Computed values

When Ni migration by the vacancy mechanism in Au in Fm-3m (on Au's site, paired with a vacancy of Au) is calculated with optB86b-vdW on r2SCAN geometries (remark: the same calculation in r2SCAN missed its lab check on differences between solutes), the activation energy of diffusion with equilibrium vacancies is 1.41 eV and the Ea for diffusion at constant cv is 0.80 eV.
When vacancy-assisted Ir migration in wolfram (W) in Im-3m (replacing tungsten, with a tungsten-site vacancy as its partner) is calculated with RPBE on r2SCAN geometries (remark: the same calculation in r2SCAN missed its lab check on differences between solutes), the activation energy of diffusion with equilibrium vacancies is 4.15 eV and the Ea for diffusion at constant cv is 0.91 eV.
When Zr migration by the vacancy mechanism in Ta2C in P-3m1 (on Ta's site, paired with a vacancy of Ta, rich limits set by the pure elements or spontaneous vacancies, ignoring other compounds) is calculated with DFT (r2SCAN) (remark: this method missed its lab check; diffusion in real samples may be far faster), the Q with thermal equilibrium vacancies (Ta-rich limit) is 8.72 eV and the Q with thermal equilibrium vacancies (C-rich limit) is 7.63 eV.
When vacancy-assisted Cu migration in rhodium monosilicide (RhSi) in Pnma (Si sublattice, paired with V_Si, lattice parameters b < a < c, rich limits at the elemental references or the onset of spontaneous vacancy formation, other compounds not considered) is calculated with DFT (r2SCAN) (remark: this method missed its lab check; diffusion in real samples may be far faster), the Q with thermal equilibrium vacancies (Rh-rich limit) is 1.70 eV and the Q with thermal equilibrium vacancies (Si-rich limit) is 3.40 eV.
We ran DFT (r2SCAN) on vacancy-assisted Pd migration in titanium monosilicide (TiSi) in Pnma (Ti-site substitution plus Ti vacancy, b < c < a cell convention, element-rich limits at the elemental phases or spontaneous vacancy onset, ignoring other compounds) (remark: this method missed its lab check; diffusion in real samples may be far faster) and found that its Q with thermal equilibrium vacancies (Ti-rich limit) is 6.24 eV and its Q with thermal equilibrium vacancies (Si-rich limit) is 4.63 eV.
We ran optB86b-vdW on r2SCAN geometries on vacancy-assisted Ru migration in trimolybdenum silicide (Mo3Si) in Pm-3n (substitutional on the Mo site, paired with a Mo vacancy, chemical potentials limited by the elemental phases or spontaneous vacancy formation, competing compounds neglected) (remark: the same calculation in r2SCAN missed its lab check; an upper bound; diffusion in real samples may be far faster) and found that its Q with thermal equilibrium vacancies (Mo-rich limit) is 4.57 eV and its Q with thermal equilibrium vacancies (Si-rich limit) is 4.16 eV.
When vacancy-assisted Ag migration in gold dialuminide (AuAl2) in Fm-3m (substitutional on the Al site, paired with an Al vacancy, chemical potentials limited by the elemental phases or spontaneous vacancy formation, competing compounds neglected) is calculated with optB86b-vdW on r2SCAN geometries (remark: the same calculation in r2SCAN missed its lab check; diffusion in real samples may be far faster), the Q with thermal equilibrium vacancies (Au-rich limit) is 1.90 eV and the Q with thermal equilibrium vacancies (Al-rich limit) is 2.56 eV.
When vacancy-assisted Cu migration in tantalum(III) nitride (TaN) in P-62m (substitutional on the Ta site, paired with a Ta vacancy, chemical potentials limited by the elemental phases or spontaneous vacancy formation, competing compounds neglected) is calculated with optB86b-vdW on r2SCAN geometries (remark: the same calculation in r2SCAN missed its lab check; may not be converged with the cell's size; diffusion in real samples may be far faster), the Q with thermal equilibrium vacancies (Ta-rich limit) is 6.70 eV and the Q with thermal equilibrium vacancies (N-rich limit) is 4.02 eV.
When vacancy-assisted Sn migration in tungsten monocarbide (WC) in P-6m2 (substitutional on the C site, paired with a C vacancy, chemical potentials limited by the elemental phases or spontaneous vacancy formation, competing compounds neglected) is calculated with DFT (r2SCAN) (remark: this method missed its lab check; an upper bound; diffusion in real samples may be far faster), the Q with thermal equilibrium vacancies (W-rich limit) is 5.79 eV and the Q with thermal equilibrium vacancies (C-rich limit) is 6.25 eV.
We ran RPBE on r2SCAN geometries on vacancy-assisted Au migration in TiTaN2 in I4_1/amd (alloy with ordered site occupancy, diffusing atom at a N lattice site, forming a pair with a missing N atom) (remark: the same calculation in r2SCAN missed its lab check; diffusion in real samples may be far faster) and found that its activation energy of diffusion with equilibrium vacancies, referenced to N2 is 3.62 eV.
When vacancy-assisted Sb migration in hafnium(III) nitride (HfN) in Fm-3m (substitutional on the Hf site, paired with a Hf vacancy, chemical potentials limited by the elemental phases or spontaneous vacancy formation, competing compounds neglected) is calculated with optB86b-vdW on r2SCAN geometries (remark: the same calculation in r2SCAN missed its lab check; diffusion in real samples may be far faster), the Q with thermal equilibrium vacancies (Hf-rich limit) is 5.96 eV and the Q with thermal equilibrium vacancies (N-rich limit) is 4.30 eV.
When Ti migration by the vacancy mechanism in HfC in Fm-3m (on Hf's site, paired with a vacancy of Hf, rich limits set by the pure elements or spontaneous vacancies, ignoring other compounds) is calculated with DFT (r2SCAN) (remark: this method missed its lab check; a lower path may be missing; diffusion in real samples may be far faster), the Q with thermal equilibrium vacancies (Hf-rich limit) is 13.38 eV and the Q with thermal equilibrium vacancies (C-rich limit) is 11.93 eV.